Formula & Case & Theory & Remark & Initial-state O 1s binding-energy shift (relative to its element's mean in the defect-free film) [eV] & Initial-state O 1s binding-energy shift (relative to the same atom without the defect) [eV] \\
\hline
low-density a-InGaZnO$_4$ model with ρ = 4.75 g·cm⁻³ & O atom (bonded to 1 Ga and 2 Zn; 3.13 Å from the defect) at an O vacancy holding two H (charge 0; as two H on metals; the missing O was bonded to 1 In, 1 Ga and 1 Zn; nearest metals Ga at 2.0 Å, Zn at 2.2 Å, In at 2.2 Å, Ga at 3.0 Å and Zn at 3.7 Å) & DFT-r2SCAN & not checked against measurements; a learned potential made the glass; with the core hole its sign may differ & 0.00 & 0.17 \\